[DFT (LDA)] Ta4Al2CN(11-20) surface [#164], 7.5 Å thick layer: DOS near E_F (about ±0.2 eV) = 0.625 states/eV per atom
[DFT-PBEsol] ZrTe2(110) surface [#12], 10.7 Å thick layer (remark: doubtful): DOS near E_F (about ±0.2 eV) = 0.398 states/eV per atom